| compound | case | theory | magnetic moment [μ_B/atom] | observed |
|---|---|---|---|---|
| tetragonal dimanganese antimonide | +3% uniaxial strain along [001], other dimensions held | DFT (PBEsol) | 0.0 | unstrained Mn2Sb (P4/nmm): saturation moment per atom = 0.624 μB |